Calculated properties

* 4L WSe2 (AbA/BcB/AbA/BcB), registry given bottom first, anions in caps: optB86b-vdW (remark: not checked against measurements) spacing between the facing atomic planes of layers 1 and 2 (from the bottom) 3.198 Å, spacing between the facing atomic planes of layers 2 and 3 (from the bottom) 3.199 Å, spacing between the facing atomic planes of layers 3 and 4 (from the bottom) 3.200 Å
* 4-layer stack of BN in Ab Bc Ca Bc stacking, registry given bottom first, anions in caps: LDA (remark: not checked against measurements) spacing between the facing atomic planes of layers 1 and 2 (from the bottom) 3.228 Å, spacing between the facing atomic planes of layers 2 and 3 (from the bottom) 3.233 Å, spacing between the facing atomic planes of layers 3 and 4 (from the bottom) 3.227 Å
* 5-layer-thick WS2 film stacked AbA-BcB-AbA-CaC-AbA, registry given bottom first, anions in caps: optB86b-vdW (remark: not checked against measurements) spacing between the facing atomic planes of layers 1 and 2 (from the bottom) 3.068 Å, spacing between the facing atomic planes of layers 2 and 3 (from the bottom) 3.066 Å, spacing between the facing atomic planes of layers 3 and 4 (from the bottom) 3.067 Å, spacing between the facing atomic planes of layers 4 and 5 (from the bottom) 3.069 Å
* 8-layer MoS2 slab with the stacking sequence AbA BcB CaC AbA BcB CaC AbA BcB, registry given bottom first, anions in caps: optB86b-vdW (remark: not checked against measurements) spacing between the facing atomic planes of layers 1 and 2 (from the bottom) 3.036 Å, spacing between the facing atomic planes of layers 2 and 3 (from the bottom) 3.035 Å, spacing between the facing atomic planes of layers 3 and 4 (from the bottom) 3.035 Å, spacing between the facing atomic planes of layers 4 and 5 (from the bottom) 3.033 Å, spacing between the facing atomic planes of layers 5 and 6 (from the bottom) 3.035 Å, spacing between the facing atomic planes of layers 6 and 7 (from the bottom) 3.035 Å